Computed values

crystal  symmetry  method  result
C4H6N2O4  P-1  hybrid DFT (HSE06)  calculated minimum vertical gap between the valence and conduction bands 4.80 eV; calculated band-gap energy (incl. SOC) 4.67 eV
triclinic C14H20CoN10O8  P-1, triclinic  r2SCAN+rVV10  ∂Eg/∂p -31.7 meV/GPa; calculated change in band gap per unit volumetric strain 0.83 eV; calculated direct band gap deformation potential ∂Eg,dir/∂ln V 0.74 eV; fractional change in magnetic moment per fractional change in volume -0.02; K 26.2 GPa